Computed values

formula; space group; case; theory; remark; result; lab value
MoNbGe2Si2; Pm, monoclinic; -0.75% biaxial strain in the (001) plane; GGA-PBEsol; -; density of states within about 0.4 eV of the Fermi level 0.323 states/eV per atom; -
GeSi5; P3m1; -; GFN1-xTB (tight binding); -; "elastic constant C44 39.33 GPa; Poisson's ratio (Hill average) 0.273; Vickers hardness (empirical estimate) 6.701 GPa; longitudinal speed of sound in a polycrystal 7.338 km/s; transverse speed of sound in a polycrystal 4.099 km/s; elastic Debye temperature 482.5 K"; -
Al2Co; P-3m1, trigonal; -; EAM (force field); doubtful: it relaxed to a cell whose proportions differ from the given one's by over 8%; "shear modulus (Hill average) 43.66 GPa; Young's modulus (Hill average) 113.3 GPa; elastic constant C11 156.2 GPa; elastic constant C12 65.03 GPa; elastic constant C13 57.62 GPa; elastic constant C33 168.6 GPa"; -
Zr2Al3C4; P63/mmc; +1% uniaxial strain along [11-20]; GGA-PBE; -; volume 12.2 Å³ per atom; -
SnTiS3Se; P3m1, trigonal; -; rev-vdW-DF2; doubtful: it includes the strain energy of another functional's geometry; energy of formation -0.90 eV per atom; -
MgCaCl4; C2/m, monoclinic; +2% uniaxial strain along [010], other dimensions held; PET-OMAD-S+D3(BJ) (machine-learned potential); -; "energy relative to the unstrained cell 1.689 meV/atom; uniaxial stress, positive in tension 1.133 GPa"; -
cubic perovskite MnKF3; -; -; SevenNet-0 (machine-learned potential); -; bulk modulus 55 GPa; bulk modulus 64.89 GPa (perovskite, single crystal, 298 K, adiabatic, ultrasonic pulse)
NiCoHfSi2; I-4m2, tetragonal; -; GGA-PBEsol; -; energy of formation -0.80 eV per atom; -